{"compound": "gas-phase oxidative addition Ir(Me-amd)(CO) + H2 → IrH2(Me-amd)(CO)", "system": "Me-amd: N,N'-dimethylacetamidinate", "method": "transition-state theory with Eckart tunneling on CCSD(T)//ωB97X-D3(BJ)", "remark": "the same calculation in ωB97M-V missed its lab check on rates; in ωB97M-V at 300 °C it's limited by collisions, so only an upper bound; a lower saddle may exist; overstated, as the saddle lies below the reactants; may be far slower at low pressure; its basis overbinds saddles with such heavy atoms, so the barrier is probably too low", "log10 of the rate constant in cm³ molecule⁻¹ s⁻¹ (100 °C, high-pressure limit)": -8.8, "log10 of the rate constant in cm³ molecule⁻¹ s⁻¹ (200 °C, high-pressure limit)": -8.8, "log10 of the rate constant in cm³ molecule⁻¹ s⁻¹ (300 °C, high-pressure limit)": -8.7, "log10 of the rate constant in cm³ molecule⁻¹ s⁻¹ (400 °C, high-pressure limit)": -8.7}
{"compound": "gas-phase reaction Zr(NMe2)3(O2CH) → Zr(NMe2)3 + O2CH", "method": "CCSD(T)//PBE0-D3(BJ)", "remark": "not checked against measurements; a large T1 diagnostic; the program warned about an electronic state", "bond dissociation enthalpy at 298 K [kJ/mol]": 558.3}
{"compound": "TiBr4(g) + 2 SiHCl3(g) + 4 H2(g) → TiSi2(s) + 4 HBr(g) + 6 HCl(g)", "method": "ωB97M-V with measured sublimation enthalpies and rev-vdW-DF2's formation energy of the solid", "remark": "this method missed its lab check", "reaction enthalpy at 298 K [eV]": 6.50}
{"compound": "gallium monophosphide (GaP)", "system": "point defect Pd_Ga, charge -3, atom: P with 3 Ga at 2.30 Å and 1 Pd at 2.31 Å, 2.3 Å from the defect", "method": "PBEsol ΔSCF on r²SCAN geometries", "remark": "such values missed their lab check, which had only other elements; one k-point can split like atoms by about 0.3 eV", "core-level P 2p binding-energy shift (relative to the perfect crystal) [eV]": -1.24}
{"compound": "outward diffusion of H at the Ni/Si-terminated NiSi(010) surface", "system": "axes b < a < c, the most weakly bound atom of an adsorbed layer of 10.4 H atoms/nm² (6 per cell), with the others left on the surface, from its most stable site up to 2.15 Å deep to that on the surface, no tunneling", "method": "BEEF-vdW + harmonic transition-state theory on rescaled rev-vdW-DF2 geometries and vibrations", "remark": "not checked against measurements", "log10 of the rate constant in s⁻¹ (200 °C)": 10.8, "log10 of the rate constant in s⁻¹ (300 °C)": 11.2, "log10 of the rate constant in s⁻¹ (400 °C)": 11.5}
{"compound": "amorphous InGaZnO_x (In/Ga/Zn molar ratio 3/2/1)", "system": "O atom (bonded to 2 In and 1 Ga; 3.00 Å from the defect) at an O vacancy (charge +2; the missing O was bonded to 1 In, 1 Ga and 1 Zn; nearest metals Ga at 2.1 Å, Zn at 2.1 Å, In at 2.2 Å, Ga at 3.1 Å and Ga at 3.3 Å)", "method": "LAK on r²SCAN geometries", "remark": "such values missed their lab check; a learned potential made the glass", "quadrupole coupling C_Q of ¹⁷O [MHz]": 4.54}
{"compound": "amorphous In-Ga oxide (In:Ga = 1:2)", "system": "O atom (neighbours Ga at 1.85 Å (which has 4 O), Ga at 1.89 Å (4 O), Ga at 1.96 Å (5 O)), defect-free, quenched sample 2, 1 eV broadening, energy scale calibrated to ZnO's measured peak", "method": "r²SCAN with half a core hole", "remark": "such values missed their lab check; a learned potential made the glass", "onset of the O K-edge absorption (where the cross-section reaches 0.25 Mb) [eV]": 532.79, "centroid of the O K-edge absorption (over 528 to 548 eV) [eV]": 539.41, "peak energy of the O K-edge absorption (1st of 3 peaks) [eV]": 535.4, "peak energy of the O K-edge absorption (2nd of 3 peaks) [eV]": 538.6, "peak energy of the O K-edge absorption (3rd of 3 peaks) [eV]": 540.7}
{"compound": "4H-carborundum", "space_group": "P63mc, #186", "system": "point defect W_C, 4H polytype, hexagonal C site, charge state +2, W relaxed off-center, resembling a vacancy-interstitial pair", "method": "DFT-r2SCAN", "displacement of W from the lattice site [Å]": 1.51}
{"compound": "gallium mononitride (GaN)", "system": "(Cd_Ga–Fe_Ga) defect complex, lowest formation energy configuration for each q", "method": "DFT-r2SCAN", "remark": "not checked against measurements", "relaxation volume (charge 0) [Å³]": 7.9, "slope of the formation energy with tensile biaxial strain in the (001) plane (charge 0) [meV/%]": -120, "slope of the formation energy with tensile strain under uniaxial stress along [100] (charge 0, minimum over orientations) [meV/%]": -59, "slope of the formation energy with tensile strain under uniaxial stress along [100] (charge 0, maximum over orientations) [meV/%]": -5}
{"compound": "initially bare TiN(100), with N replaced by O at 1.4 per nm²", "system": "recoil ejection of Ti from the surface, surface-normal outward recoil, Ti with 4 Ti-N / 1 Ti-O bonds to the surface, 0.20 Å below the topmost atom, lateral cell 0.71 nm², 0 K", "method": "r²SCAN molecular dynamics", "remark": "not checked against measurements; the free atom's calculated spin isn't the real one's", "outward kinetic energy left to the Ti once it has escaped (estimated after a recoil of 8.854 eV) [eV]": 0.31, "outward kinetic energy left to the Ti once it has escaped (estimated after a recoil of 12.6 eV) [eV]": 3.96}
{"compound": "clean GaAs(110)", "system": "etch step (*AsH)(*Br)2GaBr → the surface without it + GaBr3(g) (GaBr3 leaving; once the site has reacted with 3 HBr), 1.35 nm² supercell", "method": "r²SCAN+rVV10", "remark": "its k-points omit Γ, so the gap may be too wide", "highest occupied level of the slab (before the step, relative to vacuum) [eV]": -5.91, "lowest unoccupied level of the slab (before the step, relative to vacuum) [eV]": -4.21, "highest occupied level of the slab (after the step, with any gaseous product gone, relative to vacuum) [eV]": -5.47, "lowest unoccupied level of the slab (after the step, with any gaseous product gone, relative to vacuum) [eV]": -3.76}
{"compound": "reaction MoO2(acac)2* → MoO2(acac)* + acac* on Mo(110) precovered with 4.6 H per nm²", "system": "1.75 nm² cell, acac: acetylacetonate", "method": "RPBE//rev-vdW-DF2", "remark": "an adsorbed state may be short-lived; the barrier may be too high, as the path starts above the reactants' lowest state; only an estimate, as no saddle converged; further bonds break past the saddle", "activation barrier from the adsorbed reactant [eV]": 0.87}
{"compound": "the gas-phase dissociative ionization e⁻ + CoCp(N2) → Co(N2) + Cp⁺ + 2 e⁻", "method": "CCSD(T)//ωB97X-D3(BJ)", "remark": "not checked against measurements; some of this molecule's thresholds have a large triples correction; a ground state's spin is unsure", "thermochemical threshold energy at 0 K [eV]": 12.54}
{"compound": "In-Zn-O in the amorphous phase (In:Zn at. ratio 2:1)", "system": "O atom (bonded to 4 In; 2.76 Å from the defect) at an O vacancy with one H 2.7 Å away (charge -1; as H on metal; the missing O was bonded to 3 In and 1 Zn; the metals nearest to the vacant site are In at 1.5 Å, In at 2.1 Å, Zn at 2.2 Å, In at 2.4 Å and In at 3.7 Å)", "method": "DFT-r2SCAN", "remark": "such values missed their lab check; a learned potential made the glass; it may ionize in a larger cell; metals trap two of the electrons, and in HSE06 such forms are almost never as stable as charge +1", "quadrupole coupling C_Q of ¹⁷O [MHz]": 1.93, "field-gradient asymmetry η": 0.76}
{"compound": "amorphous In-Ga-Zn oxide (In:Ga:Zn = 4:1:1)", "system": "In atom (with a share of the trapped electrons; neighbours O at 2.01, 2.16 and 2.19 Å; nearest metal In at 2.74 Å; 4.03 Å from the defect) at interstitial H (charge -1; as a hydroxyl; nearest metals In at 2.6 Å, In at 2.7 Å, In at 2.7 Å, In at 3.0 Å and In at 3.1 Å)", "method": "HSE06 ΔSCF on r²SCAN geometries", "remark": "not checked against measurements; a learned potential made the glass; it may ionize in a larger cell; metals trap two of the electrons, and in HSE06 such forms are almost never as stable as charge +1; without the cell's charged background, about 0.2 eV higher per unit of positive charge", "core-level In 3d binding-energy shift (relative to its element's mean in the defect-free film) [eV]": -0.71}
{"compound": "β-Si3N4(0001) with 6.0 NH2/nm² and 6.0 NH/nm²", "system": "band of the Hf-N stretch of NH2 bonded to Hf (mixed with the rock of NH2 bonded to Hf and Si; one mode per cell) at the reacting site after the step N-HfCl3* + NH3 → N-HfCl2(NH2)* + HCl (earlier: HfCl4 binds at N-H and loses Cl as HCl), 1.5 nm² supercell", "method": "DFT-PBEsol", "remark": "such values missed their lab check in r2SCAN+rVV10; the product may have lower forms; less sure, as it couples to atoms that were held", "harmonic wavenumber [cm-1]": 492}
{"compound": "bixbyite scandium sesquioxide", "system": "point defect Ar_i, in the lowest-energy configuration along its migration path", "method": "DFT-PBEsol", "remark": "not checked against measurements", "lowest principal value of the elastic dipole (positive if it expands the crystal) (charge 0) [eV]": 10.1, "middle principal value of the elastic dipole (positive if it expands the crystal) (charge 0) [eV]": 27.2, "highest principal value of the elastic dipole (positive if it expands the crystal) (charge 0) [eV]": 27.2}
{"compound": "the aqueous equilibrium [Mn(C2H6O7P2)(H2O)4] ⇌ [Mn(C2H5O7P2)(H2O)4]⁻ + H⁺", "system": "ligand, in any protonation state: 1-hydroxyethane-1,1-diphosphonate", "method": "LC-ωPBE-D3(BJ)/SMD//B3LYP-D4 with no outer waters and a literature proton hydration energy", "remark": "the same calculation in ωB97M-V/SMD missed its lab check; the method's mean absolute error on like measurements is 4.1 log units", "pKa at 25 °C": 8.7}
{"compound": "InAl3As4", "space_group": "P-43m, #215", "system": "point defect Ni_Al, ordered alloy", "method": "DFT-HSE06", "remark": "this method missed its lab check on levels", "zero phonon line (hole capture at charge -2) [eV]": 1.76, "relaxation energy (hole capture at charge -2) [eV]": 0.17, "mean phonon energy (hole capture at charge -2) [meV]": 23, "lower bound on the Huang Rhys factor (hole capture at charge -2)": 7.4, "classical barrier to nonradiative capture (hole capture at charge -2) [eV]": 3.65, "emission peak if radiative (hole capture at charge -2) [eV]": 1.59}
{"compound": "inward diffusion of O at the Si/Ti-terminated Ti5Si3(0001) surface", "system": "the most weakly bound atom of an adsorbed layer of 4.2 O atoms/nm² (2 per cell), with the others left on the surface, from its most stable site up to 2.15 Å deep to that 2.15 to 4.3 Å deep", "method": "r²SCAN+rVV10 on rescaled rev-vdW-DF2 geometries", "remark": "not checked against measurements; the slab may have a lower magnetic state", "overall barrier (without zero-point energy) [eV]": 2.29}
{"compound": "cation–anion codoped Pca2₁ Hf0.5Zr0.5O2 (Ta on 12.5% of cation sites, N on 6.25% of anion sites)", "system": "fully relaxed, one Hf14Zr14Ta4O60N4 SQS, lowest unconstrained polarization switching pathway found for 32 f.u.", "method": "HSE06 on r²SCAN+rVV10 geometries", "theoretical band gap (at the transition state) [eV]": 4.32}
{"compound": "α-aluminum(III) oxide", "space_group": "R-3c, #167", "system": "point defect Ir_Al, charge -3, spin 1/2, about C1 symmetry, nucleus: O with 3 Al at 1.80 to 1.87 Å and 1 Ir at 2.25 Å, 2.25 Å from the atom with the most spin", "method": "DFT-HSE06", "remark": "this charge is never the stable one", "isotropic ¹⁷O hyperfine coupling a [MHz]": -80.4, "axial ¹⁷O hyperfine coupling b (A∥ = a + 2b) [MHz]": -15.1, "net spin on the atom (in its Voronoi cell) [electrons]": 0.090, "net s spin on the atom (in its PAW sphere) [electrons]": 0.009, "net p spin on the atom (in its PAW sphere) [electrons]": 0.070}
{"compound": "diffusion of zinc along the Σ3 (112)[1-10] symmetrical tilt grain boundary in face-centered cubic rhodium", "method": "DFT-PBEsol", "remark": "the same calculation in r2SCAN missed its lab check; may depend on the cell's width", "migration barrier of the Zn interstitial or interstitialcy (along [11-1]) [eV]": 1.39}
{"compound": "MgZnO2", "space_group": "Pmc21, #26", "system": "point defect W_Mg, ordered alloy", "method": "DFT-r2SCAN", "remark": "the spin is unsure", "local moment on the W atom (charge +1, in its PAW sphere) [μB]": 2.03}
{"compound": "SiH4* + Br* → SiH3* + HBr* step on Sc/Si-terminated ScSi(010) in the c < a < b axis setting", "method": "harmonic transition-state theory on rev-vdW-DF2", "remark": "this method missed its lab check on barriers", "log10 of the forward rate constant in s⁻¹ (200 °C, per site at unit coverages)": -11.5, "log10 of the forward rate constant in s⁻¹ (300 °C, per site at unit coverages)": -7.2, "log10 of the forward rate constant in s⁻¹ (400 °C, per site at unit coverages)": -4.2, "log10 of the backward rate constant in s⁻¹ (300 °C, per site at unit coverages)": 12.1}
{"compound": "H interstitial in amorphous In-Si-O (In:Si = 5:1)", "system": "155-atom cell, configuration 2", "method": "HSE06 + transition-state theory with r²SCAN prefactors", "remark": "a learned potential made the glass; the activation energy is too high, to judge by measurements on In-Ga-Zn oxides", "activation energy of the defect's diffusivity (charge +1, 100 to 400 °C) [eV]": 1.27, "log10 of the diffusivity's Arrhenius prefactor in cm²/s (charge +1, 100 to 400 °C)": -1.4}
{"compound": "interface-adjacent O vacancy for o-HfO2(100) on a-SiO2", "system": "distance into orthorhombic HfO2 from interface 2: 3.0 Å, site with 4 Hf bonds", "method": "DFT-HSE06", "remark": "one site in one model", "net spin moment (charge state -1) [μB]": 1, "shortest distance across the vacancy, Hf-Hf (charge state -1) [Å]": 3.35, "largest Hirshfeld spin of one atom, on Hf (charge state -1) [μB]": 0.24}
{"compound": "antiparallel bilayer of CaCl2 in the CdI2 structure undergoing interlayer sliding from AbC AcB to AbC BaC stacking", "system": "stacking order: bottom → top, anions: uppercase", "method": "DFT (LDA)", "remark": "not checked against measurements", "2D elastic constant C11 of one layer [N/m]": 26.7, "2D elastic constant C12 of one layer [N/m]": 4.8}
{"compound": "a-Si4O5N2", "system": "reaction Si-N + HBr → Si-Br + H-N of one molecule with one Si-N bond, bond with the minimum transition-state energy among those sampled", "method": "r²SCAN+rVV10", "remark": "barely checked against measurements; a learned potential made the glass; probably about 0.2 eV too low, to judge by coupled cluster on molecules; the attacked bond doesn't fully break", "activation barrier (from the molecule's lowest state beside the bond) [eV]": 0.22}
{"compound": "isolated Cr atom adsorbed at the B-type ledge of Ag(111) (triangular microfacet geometry)", "method": "transition-state theory on PBEsol with r²SCAN+rVV10's prefactor", "remark": "the same calculation in r2SCAN+rVV10 missed its lab check on barriers; the prefactor is assumed, and may be tenfold off", "rate per path of descending the step by exchange (25 °C) [s⁻¹]": 3.1e+09, "rate per path of descending the step by exchange (100 °C) [s⁻¹]": 1.1e+10, "rate per path of descending the step by exchange (250 °C) [s⁻¹]": 4.5e+10}
{"compound": "gallium(III) antimonide (GaSb)", "system": "point defect Bi_Ga", "method": "r²SCAN+rVV10 with HSE06 band edges", "remark": "an unsure finite-size correction; spin-orbit coupling matters here, and is left out; a charge may not be stable", "transition level above valence band (+2/+1) [eV]": 0.04, "transition level below conduction band (+2/+1) [eV]": 0.83}
{"compound": "amorphous In-Ga-Zn oxide (In:Ga:Zn = 2:3:1)", "system": "In atom (bonded to 4 O; to 5 O without the defect; 2.81 Å from the defect) at an O vacancy holding one H (charge +1; as H on metal; the missing O was bonded to 2 In and 2 Ga; nearest metals Ga at 1.9 Å, Ga at 2.4 Å, In at 2.4 Å, In at 2.8 Å and In at 3.4 Å)", "method": "DFT-r2SCAN", "remark": "such values missed their lab check, which had only other elements; a learned potential made the glass", "quadrupole coupling C_Q of ¹¹⁵In [MHz]": 544, "field-gradient asymmetry η": 0.02}